Q: What does RPBE give for V_Ni–V_Si complex in NiSi (nickel monosilicide) [Pnma] (remark: the same calculation in r2SCAN missed its lab check on diffusion in compounds)?
A: The effective formation energy at 300 °C and exact stoichiometry is 2.18 eV.

Q: What does RPBE give for the Si adatom on the Si-terminated (100) surface of FeB-type HfSi (ideal cut, lowest-energy termination) (remark: not checked against measurements; uses lower magnetic states in which it wasn't relaxed; this ideal face wouldn't be stable in equilibrium)?
A: The effective formation energy (stoichiometric bulk reference, 300 °C) is -0.10 eV.

Q: What does r²SCAN give for the Al vacancy on Al-terminated L12 Al3Zr(110) (ideal cut, lowest-energy termination) (remark: not checked against measurements)?
A: The effective formation energy (stoichiometric bulk reference, 300 °C) is 0.38 eV.

Task: estimate the r²SCAN result for the silicon self-interstitial in Mo3Si (trimolybdenum silicide) [Pm-3n] (remark: not checked against measurements; its lowest form is Si on Mo's site plus Mo interstitial).
Answer: effective formation energy at 300 °C and exact stoichiometry 6.46 eV and Eb for Si on Mo's site and Mo interstitial (> 0 is attractive) 3.35 eV

Q: What does RPBE give for the titanium vacancy at the silicon-terminated (110) face of TiSi in the FeB structure (top atoms shifted to the lowest form found in the cut's own cell) (remark: not checked against measurements; uses lower magnetic states in which it wasn't relaxed; this form of the face wouldn't be stable in equilibrium)?
A: The effective formation energy (stoichiometric bulk reference, 300 °C) is 0.71 eV.

Q: What does RPBE give for a rhodium-site vacancy in RhSi (rhodium monosilicide) [P213] (remark: the same calculation in r2SCAN missed its lab check on diffusion in compounds)?
A: The effective formation energy at 300 °C and exact stoichiometry is 1.02 eV.

Q: What does GGA-PBEsol give for interstitial Si in NiSi2 [Fm-3m] (remark: not checked against measurements; its lowest form is Si on Ni's site plus Ni interstitial; which defect holds an off-stoichiometry is unsure)?
A: The effective formation energy at 300 °C and exact stoichiometry is 3.50 eV and the Eb for Si on Ni's site and Ni interstitial (> 0 is attractive) is -0.18 eV.

Task: estimate the RPBE result for the aluminum self-interstitial in Al2Ca [Fd-3m] (remark: not checked against measurements).
Answer: effective formation energy at 300 °C and exact stoichiometry 2.77 eV

Task: estimate the GGA-PBEsol result for the Si vacancy on Si-terminated W5Si3-type W5Si3(101) (top atoms shifted to the lowest form found in the cut's own cell) (remark: not checked against measurements; a lower form of the defect may exist).
Answer: effective formation energy (stoichiometric bulk reference, 300 °C) 0.59 eV

Q: What does RPBE give for the Hf vacancy defect on the CuAl2-type Hf2Si(211) surface terminated by both Hf and Si atoms (ideal cut, lowest-energy termination) (remark: not checked against measurements; its lowest form is Si vacancy plus Si on Hf's site; this ideal face wouldn't be stable in equilibrium)?
A: The effective formation energy (stoichiometric bulk reference, 300 °C) is 0.55 eV.

Q: What does GGA-PBEsol give for the Si vacancy on Ni/Si-terminated L12 Ni3Si(100) (top atoms shifted to the lowest form found in the cut's own cell) (remark: not checked against measurements; uses lower magnetic states in which it wasn't relaxed)?
A: The effective formation energy (stoichiometric bulk reference, 300 °C) is 0.85 eV.

Q: What does r²SCAN give for complex of one Al atom on an Rh site and one Rh vacancy in RhAl (rhodium aluminide) [Pm-3m] (remark: this method missed its lab check on diffusion in compounds)?
A: The effective formation energy at 300 °C and exact stoichiometry is 3.71 eV.

Task: estimate the RPBE result for complex of one Al atom on an Y site and one Y vacancy in Al3Y [P63/mmc] (remark: the same calculation in r2SCAN missed its lab check on diffusion in compounds).
Answer: effective formation energy at 300 °C and exact stoichiometry 2.91 eV

Task: estimate the RPBE result for the Al adatom on the Al-terminated D0_22 Al3Ti(101) surface (ideal cut, lowest-energy termination) (remark: not checked against measurements; uses lower magnetic states in which it wasn't relaxed).
Answer: effective formation energy (stoichiometric bulk reference, 300 °C) 0.61 eV

Q: What does GGA-PBEsol give for a cobalt-site vacancy in CoSi2 (cobalt disilicide) [Fm-3m] (remark: the same calculation in r2SCAN missed its lab check on diffusion in compounds)?
A: The effective formation energy at 300 °C and exact stoichiometry is 0.72 eV.

Q: What does RPBE give for the Mo vacancy on Al-terminated A15 Mo3Al(111) (ideal cut, lowest-energy termination) (remark: not checked against measurements; its lowest form is Al vacancy plus 2 × Al on Mo's site plus Mo on Al's site; uses lower magnetic states in which it wasn't relaxed; this ideal face wouldn't be stable in equilibrium)?
A: The effective formation energy (stoichiometric bulk reference, 300 °C) is -0.48 eV.

Task: estimate the r²SCAN result for an isolated Al adatom on cubic L1_2 Al3Sc(211) with mixed Al/Sc termination (ideal cut, lowest-energy termination) (remark: not checked against measurements; uses lower magnetic states in which it wasn't relaxed).
Answer: effective formation energy (stoichiometric bulk reference, 300 °C) 0.21 eV

Task: estimate the GGA-PBEsol result for the Al adatom on Al/Ru-terminated Os2Al3-type Ru2Al3(112) (ideal cut, lowest-energy termination) (remark: not checked against measurements; this ideal face wouldn't be stable in equilibrium; uses lower magnetic states in which it wasn't relaxed).
Answer: effective formation energy (stoichiometric bulk reference, 300 °C) -0.03 eV

Task: estimate the GGA-PBEsol result for the Al vacancy on Al-terminated Cmmm Al2Ti(001) (ideal cut, lowest-energy termination, with the a axis shorter than b) (remark: not checked against measurements; this ideal face wouldn't be stable in equilibrium).
Answer: effective formation energy (stoichiometric bulk reference, 300 °C) 0.61 eV

Q: What does RPBE give for the zirconium self-interstitial in ZrSi (zirconium monosilicide) [Cmcm] (remark: not checked against measurements; its lowest form is Zr on Si's site plus Si interstitial)?
A: The effective formation energy at 300 °C and exact stoichiometry is 7.63 eV and the Eb for Zr on Si's site and Si interstitial (> 0 is attractive) is 1.60 eV.

Q: What does RPBE give for complex of one Hf atom on an Si site and one Si vacancy in HfSi2 (hafnium disilicide) [Cmcm] (remark: the same calculation in r2SCAN missed its lab check on diffusion in compounds)?
A: The effective formation energy at 300 °C and exact stoichiometry is 3.62 eV.

Q: What does r²SCAN give for Pt-Si divacancy in Pt2Si [I4/mmm] (remark: this method missed its lab check on diffusion in compounds)?
A: The effective formation energy at 300 °C and exact stoichiometry is 2.31 eV.

Q: What does r²SCAN give for interstitial Al in Al3Ta [I4/mmm] (D022 structure) (remark: not checked against measurements)?
A: The effective formation energy at 300 °C and exact stoichiometry is 4.12 eV.

Q: What does r²SCAN give for the Cu adatom on the Al-terminated (11-1) surface of C2/m CuAl (top atoms shifted to the lowest form found in the cut's own cell, cell with β = 125°) (remark: not checked against measurements; its lowest form is Cu on Al's site plus Al adatom; a lower form of the defect may exist; this form of the face wouldn't be stable in equilibrium)?
A: The effective formation energy (stoichiometric bulk reference, 300 °C) is 0.51 eV.

Task: estimate the r²SCAN result for a nickel-site vacancy in Al3Ni [Pnma] (remark: this method missed its lab check on diffusion in compounds).
Answer: effective formation energy at 300 °C and exact stoichiometry 1.12 eV

Task: estimate the r²SCAN result for interstitial Sc in Al2Sc [Fd-3m] (remark: not checked against measurements; its lowest form is Sc on Al's site plus Al interstitial).
Answer: effective formation energy at 300 °C and exact stoichiometry 4.73 eV and Eb for Sc on Al's site and Al interstitial (> 0 is attractive) 0.81 eV

Q: What does r²SCAN give for the Ni vacancy on Ni/Si-terminated δ-Ni2Si(001) (ideal cut, lowest-energy termination) (remark: not checked against measurements; a lower form of the defect may exist; this ideal face wouldn't be stable in equilibrium)?
A: The effective formation energy (stoichiometric bulk reference, 300 °C) is 0.45 eV.

Task: estimate the RPBE result for a scandium-site vacancy in ScSi (scandium monosilicide) [Cmcm] (remark: the same calculation in r2SCAN missed its lab check on diffusion in compounds).
Answer: effective formation energy at 300 °C and exact stoichiometry 1.94 eV

Q: What does GGA-PBEsol give for complex of one Al atom on an Pt site and one Pt vacancy in PtAl [P213] (remark: the same calculation in r2SCAN missed its lab check on diffusion in compounds)?
A: The effective formation energy at 300 °C and exact stoichiometry is 3.74 eV.

Q: What does GGA-PBEsol give for interstitial Si in TiSi2 [Fddd] (with a the shortest axis and c the longest) (remark: not checked against measurements)?
A: The effective formation energy at 300 °C and exact stoichiometry is 2.48 eV.

Task: estimate the r²SCAN result for interstitial Pt in PtAl2 [Fm-3m] (remark: not checked against measurements).
Answer: effective formation energy at 300 °C and exact stoichiometry 0.50 eV

Task: estimate the GGA-PBEsol result for the Al adatom on Al/La-terminated C15 Al2La(111) (top atoms shifted to the lowest form found in the cut's own cell) (remark: not checked against measurements).
Answer: effective formation energy (stoichiometric bulk reference, 300 °C) 0.22 eV